| Formula | Symmetry | Theory | Formation energy from the elements [eV per atom] | measured |
|---|---|---|---|---|
| rhombohedral In2Ca2Te3 | No. 166 | r2SCAN | -1.20 | - |
| HfSeS | P3m1 | r2SCAN+rVV10 | -1.68 | - |
| orthorhombic barium zirconium selenide | No. 36 | r2SCAN+rVV10 | -1.89 | - |
| tetragonal MnCuRbF6 | No. 119 | r2SCAN+U | -2.55 | - |
| cubic Fe3Na2SbO8 | No. 212 | r2SCAN+U | -1.74 | - |
| Na3LuSb2 | I-42d | r2SCAN | -0.75 | - |
| Na3Ba2V2Se8 | P1 | r2SCAN | -1.34 | - |
| monoclinic MnNaF4 | No. 13 | r2SCAN | -2.94 | - |
| monoclinic GaZnAsTe | No. 9 | r2SCAN+rVV10 | -0.43 | - |
| trigonal ZrHfSe2S2 | No. 156 | r2SCAN+rVV10 | -1.68 | - |
| monoclinic ScMnO3 | No. 9 | r2SCAN | -2.92 | - |
| α-manganous sulfate | - | r2SCAN+U | -1.85 | formation enthalpy -1064 kJ/mol (298 K) |
| orthorhombic dirubidium disulfide | No. 71 | r2SCAN+rVV10 | -1.09 | - |
| rhombohedral K6Te5 | No. 160 | PBE | -0.86 | - |
| rhombohedral AlLaGeI2 | No. 160 | r2SCAN+D4 | -0.97 | - |
| GaMo4Se8 | R3m | PBE | -0.59 | - |